Calculated properties

1. a-In-Y-O (In:Y = 5:1) containing an H_i defect: HSE06 (relaxed in HSE06) (remark: a learned potential made the glass; not checked against measurements; the RPA puts such levels lower in energy; some of its traps are shallow in r2SCAN, and may ionise in a larger cell) site-to-site standard deviation of the +1/-1 thermodynamic transition level 0.20 eV, standard deviation among sites of the charge-state transition level (+1/-1), after any energetically downhill hop in either charge state 0.20 eV
2. O vacancy in amorphous In–Ta–O with a cation ratio In:Ta of 5:1: HISS (remark: a learned potential made the glass; not checked against measurements; single trapped electrons weren't searched, and may be lower in hybrids; at some sites another trap is over 1 eV lower) σ of the (+2/0) transition level over sites, same site for both charge states 0.41 eV